Computed values

rhombohedral Y6WO12(01-12) deposited on wurtz-stannite Cu2ZnSiS4(110) by r2SCAN+rVV10 with HSE06 band edges => valence band discontinuity ΔE_v (positive if higher in Y6WO12) -1.84 eV, conduction band discontinuity ΔE_c (positive if higher in Y6WO12) -0.122 eV
R-3m NaYS2(10-14) on F-43m GaAs(100) by r2SCAN+rVV10 with HSE06 band edges => valence band discontinuity ΔE_v (positive if higher in NaYS2) -2.25 eV, conduction band discontinuity ΔE_c (positive if higher in NaYS2) -0.370 eV
zinc-blende AlSb(110) deposited on cubic AlP(110) by r2SCAN+rVV10 with HSE06 band edges => valence band discontinuity ΔE_v (positive if higher in AlSb) 1.16 eV, conduction band discontinuity ΔE_c (positive if higher in AlSb) 0.450 eV
zinc-blende AlSb(110) deposited on TiO2(110) (P42/mnm) by r2SCAN+rVV10 with HSE06 band edges => valence band discontinuity ΔE_v (positive if higher in AlSb) 2.53 eV, conduction band discontinuity ΔE_c (positive if higher in AlSb) 0.709 eV
cubic Si(110) deposited on tetragonal AgAlS2(110) by r2SCAN+rVV10 with HSE06 band edges => valence band discontinuity ΔE_v (positive if higher in Si) 1.73 eV, conduction band discontinuity ΔE_c (positive if higher in Si) -0.344 eV
cubic CsBr(100) deposited on zinc-blende ZnTe(100), lattice match 2 by r2SCAN+rVV10 with HSE06 band edges => valence band discontinuity ΔE_v (positive if higher in CsBr) -2.35 eV, conduction band discontinuity ΔE_c (positive if higher in CsBr) 1.19 eV
β-NaN3(11-20) deposited on rhombohedral BaSnF6(11-20) by r2SCAN+rVV10 with HSE06 band edges => valence band discontinuity ΔE_v (positive if higher in NaN3) 4.88 eV, conduction band discontinuity ΔE_c (positive if higher in NaN3) 2.36 eV
scheelite CaWO4(001) deposited on β-In2S3(001) by r2SCAN+rVV10 with HSE06 band edges => valence band discontinuity ΔE_v (positive if higher in CaWO4) -2.24 eV, conduction band discontinuity ΔE_c (positive if higher in CaWO4) 1.41 eV
R-3m Bi2Se3(0001) on I41/amd CaCrO4(100) by r2SCAN+rVV10 with HSE06 band edges => valence band discontinuity ΔE_v (positive if higher in Bi2Se3) 2.68 eV, conduction band discontinuity ΔE_c (positive if higher in Bi2Se3) -0.662 eV
tetragonal Ba2ZnN2(110) deposited on chalcopyrite AgAlTe2(110) by r2SCAN+rVV10 with HSE06 band edges => valence band discontinuity ΔE_v (positive if higher in Ba2ZnN2) -0.0560 eV, conduction band discontinuity ΔE_c (positive if higher in Ba2ZnN2) -0.834 eV
post-perovskite CaPtO3(110) deposited on cubic InP(110) by r2SCAN+rVV10 with HSE06 band edges => valence band discontinuity ΔE_v (positive if higher in CaPtO3) 0.540 eV, conduction band discontinuity ΔE_c (positive if higher in CaPtO3) 2.27 eV
cubic SrZrO3(100) deposited on tetragonal BaSrTi2O6(110) [perovskite (100)] by r2SCAN+rVV10 with HSE06 band edges => valence band discontinuity ΔE_v (positive if higher in SrZrO3) -0.140 eV, conduction band discontinuity ΔE_c (positive if higher in SrZrO3) 1.40 eV